Computed values

Y3WB7 [Cmcm] | r2SCAN meta-GGA (remark: has imaginary modes; may be too low, without LO-TO splitting) | ω_max 766 cm^-1
Tl2PtCl6 [Fm-3m] | r2SCAN+rVV10 | ω_max 350 cm^-1 | ⟨ω_ph⟩ 150 cm^-1 | first-moment Debye temperature 287 K | max. phononic bandgap width 125 cm^-1 | zero-point energy 27.9 meV per atom | specific heat at constant volume at 298 K 0.258 J/g·K
Th3P4-type Nd3Te4 | r2SCAN+rVV10 | ω_max 137 cm^-1 | ⟨ω_ph⟩ 92 cm^-1 | first-moment Debye temperature 176 K | max. phononic bandgap width 12 cm^-1 | zero-point energy 17.1 meV per atom | specific heat at constant volume at 298 K 0.182 J/g·K
Ge5SeS4 [C2/m] | r2SCAN meta-GGA (remark: may be too low, without LO-TO splitting) | ω_max 271 cm^-1
Hg4TeS3 [Pmn21] | r2SCAN+rVV10 (remark: may be too low, without LO-TO splitting) | ω_max 276 cm^-1
Rb2MnU3O11 [R-3c] | r2SCAN+U | ω_max 813 cm^-1 | ⟨ω_ph⟩ 291 cm^-1 | first-moment Debye temperature 559 K | max. phononic bandgap width 74 cm^-1 | zero-point energy 54.2 meV per atom | specific heat at constant volume at 298 K 0.313 J/g·K
chalcopyrite ZnSnAs2 | r2SCAN+rVV10 | ω_max 253 cm^-1 | highest LO phonon frequency at Γ 253 cm^-1 | ⟨ω_ph⟩ 159 cm^-1 | first-moment Debye temperature 305 K | max. phononic bandgap width 0 cm^-1 | zero-point energy 29.6 meV per atom; vs measured: Debye temperature = 271 K (chalcopyrite)
CaSiP2 [P4_12_12] | r2SCAN meta-GGA | ω_max 520 cm^-1 | highest LO phonon frequency at Γ 520 cm^-1 | ⟨ω_ph⟩ 260 cm^-1 | first-moment Debye temperature 498 K | max. phononic bandgap width 38 cm^-1 | zero-point energy 48.3 meV per atom
tetragonal YOCl [P4/nmm] | r2SCAN meta-GGA | ω_max 608 cm^-1 | highest LO phonon frequency at Γ 588 cm^-1 | ⟨ω_ph⟩ 261 cm^-1 | first-moment Debye temperature 501 K | max. phononic bandgap width 67 cm^-1 | zero-point energy 48.6 meV per atom
double perovskite Sr2YBiO6 | r2SCAN meta-GGA | ω_max 666 cm^-1 | ⟨ω_ph⟩ 284 cm^-1 | first-moment Debye temperature 544 K | max. phononic bandgap width 86 cm^-1 | zero-point energy 52.7 meV per atom | specific heat at constant volume at 298 K 0.365 J/g·K
BaAgScSe3 [P2_1/m] | r2SCAN+rVV10 | ω_max 276 cm^-1 | highest LO phonon frequency at Γ 276 cm^-1 | ⟨ω_ph⟩ 128 cm^-1 | first-moment Debye temperature 245 K | max. phononic bandgap width 0 cm^-1 | zero-point energy 23.8 meV per atom
MgMnGa4Se8 [P-4] | r2SCAN+rVV10 | ω_max 316 cm^-1 | highest LO phonon frequency at Γ 315 cm^-1 | ⟨ω_ph⟩ 166 cm^-1 | first-moment Debye temperature 318 K | max. phononic bandgap width 15 cm^-1 | zero-point energy 30.8 meV per atom
Ge2SiO6 [C2/c] | r2SCAN meta-GGA | ω_max 1094 cm^-1 | highest LO phonon frequency at Γ 1094 cm^-1 | ⟨ω_ph⟩ 472 cm^-1 | first-moment Debye temperature 905 K | max. phononic bandgap width 150 cm^-1 | zero-point energy 87.8 meV per atom
Ag2HgSnTe2S2 [C2] | r2SCAN+rVV10 (remark: may be too low, without LO-TO splitting) | ω_max 330 cm^-1
K2SiO2(NH2)2 [P21/c] | r2SCAN meta-GGA | ω_max 3518 cm^-1 | ⟨ω_ph⟩ 864 cm^-1 | first-moment Debye temperature 1657 K | max. phononic bandgap width 1687 cm^-1 | zero-point energy 160.6 meV per atom | specific heat at constant volume at 298 K 0.917 J/g·K
Cu2FeSiSe4 [I-42m] | r2SCAN meta-GGA | ω_max 407 cm^-1 | highest LO phonon frequency at Γ 407 cm^-1 | ⟨ω_ph⟩ 175 cm^-1 | first-moment Debye temperature 337 K | max. phononic bandgap width 145 cm^-1 | zero-point energy 32.6 meV per atom
LiCoAsO4 [Pnma] | r2SCAN+U | ω_max 899 cm^-1 | highest LO phonon frequency at Γ 899 cm^-1 | ⟨ω_ph⟩ 381 cm^-1 | first-moment Debye temperature 731 K | max. phononic bandgap width 198 cm^-1 | zero-point energy 70.9 meV per atom
Ba2Mg(BO3)2 [R-3m] | r2SCAN meta-GGA | ω_max 1330 cm^-1 | highest LO phonon frequency at Γ 1330 cm^-1 | ⟨ω_ph⟩ 458 cm^-1 | first-moment Debye temperature 879 K | max. phononic bandgap width 252 cm^-1 | zero-point energy 85.2 meV per atom
monoclinic LiYO2 | r2SCAN meta-GGA | ω_max 712 cm^-1 | highest LO phonon frequency at Γ 712 cm^-1 | ⟨ω_ph⟩ 345 cm^-1 | first-moment Debye temperature 661 K | max. phononic bandgap width 0 cm^-1 | zero-point energy 64.1 meV per atom
YPO4 [P21/c] | r2SCAN meta-GGA | ω_max 1187 cm^-1 | highest LO phonon frequency at Γ 1187 cm^-1 | ⟨ω_ph⟩ 482 cm^-1 | first-moment Debye temperature 925 K | max. phononic bandgap width 303 cm^-1 | zero-point energy 89.7 meV per atom
MgTiSiO5 [Cc] | r2SCAN meta-GGA | ω_max 1057 cm^-1 | highest LO phonon frequency at Γ 1048 cm^-1 | ⟨ω_ph⟩ 450 cm^-1 | first-moment Debye temperature 864 K | max. phononic bandgap width 111 cm^-1 | zero-point energy 83.8 meV per atom
VO(SeO3)·H2O [P-1] | r2SCAN+U+rVV10 | ω_max 3698 cm^-1 | highest LO phonon frequency at Γ 3698 cm^-1 | ⟨ω_ph⟩ 672 cm^-1 | first-moment Debye temperature 1289 K | max. phononic bandgap width 1798 cm^-1 | zero-point energy 124.9 meV per atom
Sc4S3 [Cmmm] | r2SCAN meta-GGA | ω_max 379 cm^-1 | ⟨ω_ph⟩ 235 cm^-1 | first-moment Debye temperature 451 K | max. phononic bandgap width 37 cm^-1 | zero-point energy 43.8 meV per atom | specific heat at constant volume at 298 K 0.562 J/g·K
NiTi2O5 [Cmcm] | r2SCAN+U | ω_max 874 cm^-1 | highest LO phonon frequency at Γ 873 cm^-1 | ⟨ω_ph⟩ 379 cm^-1 | first-moment Debye temperature 727 K | max. phononic bandgap width 0 cm^-1 | zero-point energy 70.5 meV per atom